DFT results

A Cl atom (in Cl5H5HfN3Si2; bonded to Si; Cl-Si 2.04 Å; one of 4 alike) of the adsorbed product of the step Hf-N-H* + Si2Cl6 → Hf-N-Si(SiCl3)Cl2* + HCl (earlier: HfCl4 binds at N-H and loses Cl as HCl, then NH3 replaces the grafted group's Cl with NH2, releasing HCl (three times); SiCl3 = trichlorosilyl) on β-Si3N4(0001) (6.0 NH2/nm², 6.0 NH/nm²) (coverage 0.67 per nm²) was studied in HSE06 ΔSCF on r2SCAN+rVV10 geometries (remark: not checked against measurements; the product may have lower forms), where its Cl 2p3/2 core-level shift (CLS) from the line of Cl bound to Si in gas-phase Si2Cl6 equals -3.11 eV.
An In atom (bonded to 6 O; 3.72 Å from the defect) at interstitial H (charge +1; as a hydroxyl; nearest metals In at 2.6 Å, In at 2.6 Å, In at 2.9 Å, In at 3.4 Å and In at 3.5 Å) in amorphous indium-zinc oxide (2:1 In:Zn) was studied in HSE06 on r2SCAN geometries (remark: such values missed their lab check, which had only other elements; a learned potential made the glass; the sign means little, as η is near 1), where its nuclear quadrupole interaction constant C_Q(¹¹⁵In) equals -292 MHz.
Within r2SCAN on r2SCAN+rVV10 geometries, one N2 molecule in amorphous As2Se3 (remark: not checked against measurements; a learned potential made the glass; in some cells one of the path's saddles is unconfirmed, so the barrier may be too low, or a lower path may be missing, or the top is approximate, as no saddle converged, or what the saddle joins is unconfirmed, or the barrier is only a lower bound for its path) is found to have a median Ea for permeation (highest transition state on the easiest route through the glass vs. the free gas, n = 5 cells) of 1.21 eV and an activation energy for diffusion, from the most stable site to the top of the easiest path through the glass (median of 5 cells) of 1.02 eV.
Within HSE06 hybrid DFT, a nearest-neighbor C_O–C_O pair in ordered Hf0.5Zr0.5O2 in Pc (polar orthorhombic phase, Hf and Zr in alternate (001) planes, charge -1, spin 1/2, on the O site with 2 Hf and 2 Zr at a mean 2.19 Å and the O site with 2 Hf and 2 Zr at a mean 2.19 Å, about C1 symmetry, nucleus: Zr with 6 O at 2.04 to 2.76 Å and 2 C at 2.17 to 2.21 Å, 2.21 Å from the atom with the most spin) (remark: hardly checked against measurements for such a metal; this charge is never the stable one; the isotropic part lacks core polarization) is found to have a ⁹¹Zr dipolar hyperfine term T (A∥ = a_iso + 2T) of 1.03 MHz.
Within HSE06 hybrid DFT, a nearest-neighbor Na_Mg–Na_Mg pair in MgO (charge 0, spin 1, about D2h symmetry, nucleus: Mg with 6 O at 2.03 to 2.12 Å, 2.05 Å from the atom with the most spin, mean of 4 alike) (remark: HSE06, which gave the structure, may spread the hole too far; the isotropic part lacks core polarization) is found to have a ²⁵Mg principal hyperfine coupling constant of smallest magnitude of 2.08 MHz, an intermediate-magnitude principal value of the ²⁵Mg hyperfine tensor of 2.86 MHz and a ²⁵Mg HFC principal component Aii (largest in magnitude) of 2.87 MHz.
Ca/Zr co-substituted GaN in the layered hexagonal phase, kept flat, with cation-site fractions of 8.33% and 8.33%, respectively (clamped to the wurtzite phase's (0001) plane at 0% biaxial strain, one quasi-random Ga40Ca4Zr4N48 cell) was studied in r2SCAN+rVV10, where its mean atomic charge of Ga from Bader analysis equals 1.67 e, its mean atomic charge of Ca from Bader analysis equals 1.40 e, its mean atomic charge of Zr from Bader analysis equals 2.33 e and its mean atomic charge of N from Bader analysis equals -1.71 e.
A surface Ga atom (bonded to 5 O; 1.7 Å below the adsorbate-free surface's top heavy atom) beside reacted AlEt3 (split into C4H10Al (on Ga and O) and C2H5 (on Ga)) on bare (010) face of beta-Ga2O3 (coverage 0.73 per nm²) was studied in r2SCAN+rVV10 (remark: the surface is metastable, as it has a lower form; other products may be lower), where its distance from Ga to its nearest bonded O neighbour equals 1.83 angstrom and its length of the longest gallium–oxygen bond equals 2.12 angstrom.
Within TASK on r2SCAN geometries, AlAs (F-43m) with Te on 3.12% of the As sites (6.8×10²⁰ cm⁻³) (periodic array of neutral dopants, at the undoped r2SCAN lattice, no spin-orbit coupling) (remark: the same calculation in HSE06 missed its lab check) is found to have an optical mass m_opt of the unperturbed host bands filled to the same electron concentration of 0.388 m0 and an unscreened free-carrier plasma energy from rigid filling of the undoped host's conduction bands to the same electron concentration of 1.56 eV.
The band of the Mo-O stretch of O bonded to Mo and Sn (one mode per cell) at the reacting site after the step MoO2Cl2 → MoO2Cl* + Cl* on rutile-phase SnO2(110), clean (1.3 nm² cell) was studied in DFT (PBEsol) (remark: not checked against measurements; the product may have lower forms), where its infrared intensity per cell for polarization perpendicular to the surface equals 17 km/mol.
Within ωB97M-V//r2SCAN+rVV10, ClF3 adsorbed on fluorinated anatase TiO2(101), with 5.2 terminal F and 5.2 bridging F per nm² (coverage 0.86 per nm², intact) (remark: not checked against measurements) is found to have an E_slab+ads − E_slab − E_ads,free of -0.30 eV.
An O atom (bonded to 1 Ga and 3 Zn; to 1 Ga and 2 Zn without the defect; 2.76 Å from the defect) at an O vacancy with one H 3.9 Å away (charge -1; as H on metal; the missing O was bonded to 3 Ga; the metals nearest to the vacant site are Ga at 1.3 Å, Ga at 1.5 Å, Zn at 1.8 Å, Zn at 3.2 Å and Zn at 3.3 Å) in amorphous gallium-zinc oxide (1:1 Ga:Zn) was studied in HSE06 on r2SCAN geometries (remark: such values missed their lab check; a learned potential made the glass; metals trap two of the electrons), where its nuclear quadrupole coupling constant C_Q of ¹⁷O equals 4.36 MHz.
Within DFT (PBEsol), La/P co-substituted Hf0.5Zr0.5O2 (monoclinic, P21/c) with cation fractions of 9.38% and 9.38%, respectively (stress-free, one quasi-random Hf13Zr13La3P3O64 cell) (remark: not checked against measurements) is found to have a shortest cell edge in the pseudocubic setting of 5.166 angstrom, an intermediate pseudocubic lattice constant of 5.173 angstrom and a pseudocubic long-axis length of 5.431 angstrom.
A nearest-neighbor Mg_Si–C_Si pair in 4H-SiC (4H polytype, charge 0, spin 1, on the hexagonal site of Si and the quasi-cubic site of Si, about C1 symmetry, nucleus: Mg with 4 C at 2.09 to 2.21 Å, part of the defect, 3.12 Å from the atom with the most spin) was studied in r2SCAN on HSE06 geometries (remark: the ground state is unsure), where its ²⁵Mg nuclear quadrupole coupling constant equals -8.88 MHz and its Voronoi spin population of the atom equals 0.051 electrons.
Within one-shot HSE06 on r2SCAN+rVV10 orbitals and geometries, a polar o-phase (Pca21) HfO2 (010) film with 2 layers of metal ions and vacuum on both sides (polar axis c, bare) (remark: not checked against measurements; it may have no barrier to the lower form; only metastable) is found to have a surface energy γ (mean of both faces) of 1.80 J m⁻² and an energy with respect to the bulk monoclinic (P21/c) phase of 1549.8 meV per cation.
the reaction CoCp(CO)2* → CoCp(CO)* + CO* on Co/Si-terminated CoSi(100) precovered with 6.4 Cl per nm² (1.56 nm² cell) was studied in rev-vdW-DF2 (remark: this method missed its lab check on clean surfaces' barriers; the surface itself rearranges; the layer rearranges into a higher form than its reference, and a lower one may exist; the barrier may be too high, as the path starts above the reactants' lowest state), where its activation energy (Ea) relative to the adsorbed reactant state equals 0.98 eV.
a V_O carrying 2 extra H atoms near the amorphous SiO2/orthorhombic Hf0.5Zr0.5O2(100) interface (1.9 Å into the amorphous SiO2 from interface 1) was studied in HISS (remark: one site in one model; the passivant doesn't stay bonded at the defect; the same calculation in HSE06 missed its lab check), where its trap energy above the o-Hf0.5Zr0.5O2 valence band maximum, +2/0 transition equals 4.33 eV and its trap energy above the o-Hf0.5Zr0.5O2 valence band maximum, 0/-2 transition equals 5.36 eV.
A Ga atom (bonded to 5 O; 2.54 Å from the defect) at interstitial H (charge -1; as a hydroxyl; nearest metals In at 2.4 Å, Ga at 2.5 Å, In at 2.8 Å, In at 2.8 Å and In at 3.2 Å) in amorphous In-Ga-Zn-O (In:Ga:Zn = 2:1:1) was studied in HSE06 on r2SCAN geometries (remark: such values missed their lab check; a learned potential made the glass; it may ionize in a larger cell; metals trap two of the electrons, and in HSE06 such forms are almost never as stable as charge +1; includes a lasting rearrangement of the glass), where its C_Q (e²qQ/h) of ⁷¹Ga equals -23.0 MHz.
The band of the Mo-F stretch of F bonded to Al and Mo (the 3rd highest in wavenumber of 3 such; one mode per cell) at the reacting site after the step MoF6 → MoF5* + F* on clean (111) surface of aluminum (1.1 nm² cell) was studied in r2SCAN+rVV10 (remark: such values missed their lab check in r2SCAN+rVV10; the product may have lower forms), where its ν̃_harm equals 316 cm^-1.
A nearest-neighbor Si_As–Mg_Ga pair in GaAs (charge 0) was studied in r2SCAN meta-GGA (remark: such values missed their lab check; one k-point can split like atoms by about 0.3 eV), where its initial-state As 3d BE shift vs. pristine bulk (one atom at 3.2 Å from the defect center, lower-valued of 2 distinct environments there) equals -0.49 eV, its As 3d BE(defective) − BE(pristine), initial state only, 2-atom mean for the higher-valued of 2 kinds of site at 3.2 Å from the defect centre equals -0.41 eV, its initial-state As 3d BE shift vs. pristine bulk (one atom at 4.9 Å from the defect center, lower-valued of 2 distinct environments there) equals 0.05 eV and its As 3d BE(defective) − BE(pristine), initial state only, 2-atom mean for the higher-valued of 2 kinds of site at 4.9 Å from the defect centre equals 0.11 eV.
Within harmonic transition-state theory on r2SCAN+rVV10//rev-vdW-DF2, the bond-breaking step Mo(CH2CHCHCH2)3* → Mo(CH2CHCHCH2)2(CH2CHCCH2)* + hydrogen adatom on molybdenum (110) with a preadsorbed NH density of 9.1 nm⁻² (1.75 nm² cell) (remark: the same calculation in rev-vdW-DF2 missed its lab check on clean surfaces' barriers; an adsorbed state may be short-lived; the layer has a lower arrangement that the search missed; may be too fast, as any rise to the separated fragments isn't counted) is found to have a base-10 logarithm of the forward reaction rate constant in s⁻¹ at 200 °C of 8.6, a base-10 logarithm of the forward reaction rate constant in s⁻¹ at 300 °C of 9.4 and a base-10 logarithm of the forward reaction rate constant in s⁻¹ at 400 °C of 10.0.
Within r2SCAN meta-GGA, Al,Ta-codoped polar orthorhombic ZrO2 (Pca2₁) with 6.25% Al and 6.25% Ta on the cation sites (clamped to the polar phase's (001) plane at -2% biaxial strain, in its own lowest orientation, one quasi-random Zr28Al2Ta2O64 cell) (remark: not checked against measurements) is found to have a shortest cell edge in the pseudocubic setting of 4.930 angstrom, an intermediate pseudocubic lattice constant of 5.189 angstrom and a pseudocubic long-axis length of 5.305 angstrom.
Within r2SCAN ΔSCF on r2SCAN+rVV10 geometries, an S atom (in CH3S; bonded to C, and to 3 Rh of the surface) of reacted MeSH (split into CH3S (on Rh) and H (on Rh)) on clean (111) surface of rhodium (coverage 1.01 per nm²) (remark: its lab check passed, but had no case like this; other products may be lower) is found to have a S 2p3/2 BE (vs. EF, one-point calibration to experiment) of 162.95 eV.
IrF6(ads) → IrF5(ads) + F(ads) on Si-terminated IrSi(011), axes b < a < c, at an Cl precoverage of 7.6 nm⁻² (1.57 nm² cell) was studied in harmonic transition-state theory on RPBE//rev-vdW-DF2 (remark: the barrier may be too high, as the path starts above the reactants' lowest state; the layer rearranges into a higher form than its reference, and a lower one may exist; the saddle is mainly another motion than the bond's breaking; may be too fast, as any rise to the separated fragments isn't counted), where its base-10 logarithm of the forward reaction rate constant in s⁻¹ at 200 °C equals 8.7, its base-10 logarithm of the forward reaction rate constant in s⁻¹ at 300 °C equals 9.4 and its base-10 logarithm of the forward reaction rate constant in s⁻¹ at 400 °C equals 9.9.
Within HSE06 on r2SCAN geometries, a Zn atom (bonded to 4 O at 1.90 to 2.20 Å) in amorphous indium-zinc oxide (1:5 In:Zn) (defect-free, quenched sample 5) (remark: such values missed their lab check; a learned potential made the glass; the sign means little, as η is near 1) is found to have a QCC C_Q for Zn-67 of -25.7 MHz.